Crystal & Space group & Case & Functional & Remark & Result \\
\hline
yttrium palladium aluminum silicide Y3PdAl3Si2 & - & (10-10) thin film, thickness t ≈ 12 Å (ordered-cell indices), Gd substitution at the outermost Y sites & DFT (r2SCAN) & - & density of states within about 0.2 eV of the Fermi energy 0.282 states/eV per atom; spin polarisation in the vicinity of the Fermi level -5.21 %; highest spin moment of any atom 7.154 Bohr magnetons \\
tetragonal Ti-V-Mn compound TiV5Mn4 & No. 123 & - & DFT (r2SCAN) & - & density of states within about 0.2 eV of the Fermi energy 0.486 states/eV per atom \\
orthorhombic Pt-Zn-Al compound Pt5Zn2Al & No. 55 & (100) surface plane, d_slab = 8.1 Å & DFT-PBEsol & - & density of states within about 0.2 eV of the Fermi energy 0.531 states/eV per atom \\
Ba2CuO3 & Immm & (100) surface, 5.6 Å film & hybrid DFT (HSE06) & doubtful & density of states within about 0.2 eV of the Fermi energy 0.261 states/eV per atom \\
tetragonal Sc-Zr compound Sc4Zr & No. 87 & (110) surface plane, d_slab = 15.2 Å & DFT (r2SCAN) & - & density of states within about 0.2 eV of the Fermi energy 1.403 states/eV per atom \\
rhombohedral magnesium lanthanum antimonide Mg8LaSb6 & No. 148 & (11-20) surface plane, d_slab = 8.1 Å & r2SCAN+SOC & - & density of states within about 0.2 eV of the Fermi energy 0.305 states/eV per atom \\
rhombohedral La-Au-Ag-Ga compound La4AuAg2Ga & No. 166 & (10-10) surface plane, d_slab = 6.1 Å & DFT-PBEsol & - & density of states within about 0.2 eV of the Fermi energy 0.853 states/eV per atom \\
tetragonal Sr-Y-Rh compound SrY4Rh5 & No. 123 & - & hybrid DFT (HSE06) & doubtful & density of states within about 0.2 eV of the Fermi energy 0.368 states/eV per atom \\
tetragonal Ti-Pd compound TiPd8 & No. 139 & (001) surface plane, d_slab = 7.7 Å & BLYP & - & density of states within about 0.2 eV of the Fermi energy 0.911 states/eV per atom \\
tetragonal Hf-Ti-Ni compound Hf2TiNi & No. 123 & (110) surface plane, d_slab = 8.8 Å & DFT (r2SCAN) & - & density of states within about 0.2 eV of the Fermi energy 1.129 states/eV per atom \\
zirconium aluminum arsenide Zr6AlAs2 & - & (10-10) thin film, ~13 Å thick, indexed on the ordered crystal's axes & hybrid DFT (HSE06) & - & density of states within about 0.2 eV of the Fermi energy 0.588 states/eV per atom \\
ZrTe3 & P21/m & sheet, 2 layers & HSE06+D3(BJ) & - & density of states within about 0.2 eV of the Fermi energy 0.214 states/eV per atom \\
monoclinic copper indium antimonide Cu2In2Sb & No. 12 & (100) surface plane, d_slab = 17.2 Å & hybrid DFT (HSE06) & - & density of states within about 0.2 eV of the Fermi energy 0.297 states/eV per atom \\
monoclinic rhodium iridium telluride RhIr2Te6 & No. 12 & (100) surface plane, d_slab = 10.0 Å & DFT (r2SCAN) & - & density of states within about 0.2 eV of the Fermi energy 0.470 states/eV per atom \\
AuBi & - & (110) film, about 10 Å thick, with Pd for the outermost Au & hybrid DFT (HSE06) & - & density of states within about 0.2 eV of the Fermi energy 0.572 states/eV per atom \\
orthorhombic platinum silicide Pt3Si & No. 62 & (100) surface plane, d_slab = 13.8 Å & optB88-vdW & - & density of states within about 0.2 eV of the Fermi energy 0.433 states/eV per atom \\
monoclinic Cu-Al compound Cu7Al3 & No. 12 & - & OFR2 & - & density of states within about 0.2 eV of the Fermi energy 0.266 states/eV per atom \\
Mn2IrAl & F-43m & (110) surface, 4.1 Å film & DFT-PBEsol & - & density of states within about 0.2 eV of the Fermi energy 0.749 states/eV per atom; spin polarisation in the vicinity of the Fermi level -28.35 %; highest spin moment of any atom 3.823 Bohr magnetons \\
tetragonal Sc-Au-Al compound Sc5AuAl4 & No. 123 & (110) surface plane, d_slab = 4.8 Å & HSEsol & - & density of states within about 0.2 eV of the Fermi energy 0.635 states/eV per atom \\
cubic V-W-Fe compound V2WFe & No. 225 & (110) surface plane, d_slab = 6.2 Å & r2SCAN+rVV10 & doubtful & density of states within about 0.2 eV of the Fermi energy 0.770 states/eV per atom; spin polarisation in the vicinity of the Fermi level -20.54 %; highest spin moment of any atom 2.716 Bohr magnetons \\
Y3MnAl3Ge2 & P-62m & (10-10) surface, 6.0 Å film & optB88-vdW & not the ground state & density of states within about 0.2 eV of the Fermi energy 0.820 states/eV per atom; spin polarisation in the vicinity of the Fermi level -42.98 %; highest spin moment of any atom 2.717 Bohr magnetons \\
orthorhombic scandium germanide ScGe3 & No. 63 & (001) surface plane, d_slab = 9.5 Å & DFT (LDA) & - & density of states within about 0.2 eV of the Fermi energy 0.494 states/eV per atom \\
monoclinic ruthenium silicide Ru2Si & No. 12 & (001) surface plane, d_slab = 16.2 Å & DFT (r2SCAN) & - & density of states within about 0.2 eV of the Fermi energy 0.651 states/eV per atom \\
hexagonal W-Co compound WCo5 & No. 189 & (10-10) surface plane, d_slab = 15.1 Å & hybrid DFT (HSE06) & doubtful: the cells may be in different spin or electronic states, so their differences needn't come from the stated change & density of states within about 0.2 eV of the Fermi energy 0.353 states/eV per atom; spin polarisation in the vicinity of the Fermi level 19.22 %; highest spin moment of any atom 2.009 Bohr magnetons \\
tetragonal Mg-Zn compound Mg5Zn & No. 123 & (110) surface plane, d_slab = 8.9 Å & r2SCAN-L & - & density of states within about 0.2 eV of the Fermi energy 0.393 states/eV per atom \\
monoclinic Ca-Pd-Ga compound Ca2Pd6Ga & No. 12 & - & hybrid DFT (HSE06) & - & density of states within about 0.2 eV of the Fermi energy 0.247 states/eV per atom \\
MnCo5 & P4/mmm & - & HSE03 & - & density of states within about 0.2 eV of the Fermi energy 0.335 states/eV per atom; spin polarisation in the vicinity of the Fermi level -38.24 %; highest spin moment of any atom 3.668 Bohr magnetons \\
Ru2NiCuAl4 & I4mm & (100) surface, 4.0 Å film & hybrid DFT (HSE06) & - & density of states within about 0.2 eV of the Fermi energy 0.433 states/eV per atom \\
tetragonal Ag-Cu compound AgCu3 & No. 123 & (110) surface plane, d_slab = 5.7 Å & hybrid DFT (HSE06) & doubtful & density of states within about 0.2 eV of the Fermi energy 0.328 states/eV per atom \\
orthorhombic calcium copper gallium germanide CaCu2GaGe & No. 44 & (100) surface plane, d_slab = 12.0 Å & hybrid DFT (HSE06) & - & density of states within about 0.2 eV of the Fermi energy 0.216 states/eV per atom \\
orthorhombic ordered NiGe0.25Si0.75 & No. 31 & (010) surface plane, d_slab = 10.4 Å & DFT (LDA) & doubtful & density of states within about 0.2 eV of the Fermi energy 0.393 states/eV per atom \\
rhombohedral InSb2Se & No. 160 & ultrathin sheet, 2 ML & r2SCAN+D3(BJ) & - & density of states within about 0.2 eV of the Fermi energy 0.357 states/eV per atom \\